First-principles data

hexagonal La2O3 (space group P-3m1), Y_La-Y_La, charge +1, spin 1/2, about Cs symmetry, nucleus: La with 7 O at 2.35 to 2.74 Å, 4.76 Å from the atom with the most spin by HSE06 hybrid DFT (remark: the isotropic part lacks core polarization) -> isotropic ¹³⁹La hyperfine coupling a 8.80 MHz, axial ¹³⁹La hyperfine coupling b (A∥ = a + 2b) 4.61 MHz